Computed values

Calculations on Cr₂Zr (I4₁/amd, #141) with r²SCAN yield a formation energy from the elements of 0.12 eV atom⁻¹.

With r²SCAN, we obtain for WO₂F (P3₁21, #152) a formation energy from the elements of -2.47 eV atom⁻¹.

Calculations on Ba3Lu4O9 (R3) with r²SCAN yield a formation energy from the elements of -3.49 eV atom⁻¹.

With r2SCAN+rVV10, we obtain for ordered In₀.₅Ga₀.₅S (Pnma, #62) a formation energy from the elements of -0.71 eV atom⁻¹.